Calculated properties

With r2SCAN+rVV10, we obtain for a (010)-oriented surface of Ba2BiInSe5 in Cmc2_1, orthorhombic (top layer Se, then Se) a specific surface energy of 0.6 J/m^2.
Calculations on a random mixed crystal of Y5Si0.75Ga2.25 in P6_3/mcm, hexagonal with r2SCAN yield a ΔEf of -0.6 eV/atom.
Calculations on a (001)-oriented surface of Ba2Mn2OSe2F2 in I4/mmm, tetragonal (top layer a half layer of Se, then Mn2O, from the bulk band edges) with r2SCAN yield an ionization potential (IP) of 5.5 eV.
With r2SCAN+rVV10 with HSE06 band edges, we obtain for a Mg substitutional on La in La3CuGeSe7 in P6_3, hexagonal (remark: further charges may be stable) an unpaired electron count at charge 0 of 1 and an unpaired electron count at charge -1 of 0.00.